We ran r2SCAN molecular dynamics on the recoil ejection of Cl from the surface of chlorinated monoclinic HfO2(-111), with 2.3 terminal Cl and 6.9 bridging Cl per nm² (Cl atom 0.69 Å below the topmost atom, with 2 Cl-Hf bonds to the surface, 6.276 eV recoil along the outward surface normal, 1.31 nm² cell, 0 K, single trajectory) and found that its kinetic energy of the Cl along the normal (at 9.17 fs) is 5.49 eV, its kinetic energy of the Cl along the normal (at 19.6 fs) is 4.18 eV, its kinetic energy of the Cl along the normal (at 29.52 fs) is 3.22 eV, its kinetic energy of the Cl along the normal (at 43.26 fs) is 2.32 eV, its kinetic energy of the Cl along the normal (at 59.35 fs) is 1.66 eV and its kinetic energy of the Cl along the normal (at 77.29 fs) is 1.20 eV.